Simulation summary

Task: estimate the BEEF-vdW result for a neutral vacant hafnium site (next to 12 Fe, 1 Hf and 3 Mo) in Hf3MoFe8 (#8) (36-atom cell, μi = μi(pure element)) (remark: doubtful: it includes the strain energy of another functional's geometry).
Answer: E_f 2.9 eV